When cubic TiVCr4 (F-43m, cubic) (using the TiTaCr4 cell parameters) is calculated with revTPSS, the electronic density of states near the Fermi level (within about 0.2 eV) is 0.724 states/eV per atom.
We ran r²SCAN+rVV10 on rhombohedral Hf2VMo2 (R-3m, rhombohedral) (+2.4% uniaxial strain parallel to [11-20]) and found that its electronic density of states near the Fermi level (within about 0.2 eV) is 1.017 states/eV per atom.
We ran WC on RbSrMg4 (F-43m) (on the lattice of BaSrMg4) (remark: doubtful) and found that its electronic density of states near the Fermi level (within about 0.2 eV) is 0.807 states/eV per atom.
When tetragonal MgHf2Au3 (P4/mmm, tetragonal) (under 10 GPa pressure) is calculated with revTPSS, the electronic density of states near the Fermi level (within about 0.2 eV) is 0.685 states/eV per atom.